Task: estimate the PBE result for rhombohedral Mn2CoAuSb2 (R3m).
Answer: magnetic moment per atom 1.34 Bohr magnetons per atom

Q: What does PBEsol give for Ba2AlTaO6 (P4/mmm) (+3.6% shear strain between [100] and [001]) (remark: doubtful)?
A: The electron effective mass is 0.40 m_0.

Q: What does MACE-MPA-0+D3(BJ) (machine-learned potential) give for trigonal BiSbCl3I3 (P3)?
A: The formation energy from the elements is -0.94 eV atom⁻¹.

Q: What does CHGNet 0.3.0+D3(BJ) (machine-learned potential) give for ZrMoO5 (Pm) (+1% biaxial strain in the (010) plane, other dimensions held)?
A: The strain-induced change in total energy is 2.275 meV per atom and the average in-plane stress (tensile positive) is 2.470 GPa.